When PbMg3Se4 (Pm-3m) is calculated with r2SCAN+rVV10, the magnetic moment is 0.00 μB per atom.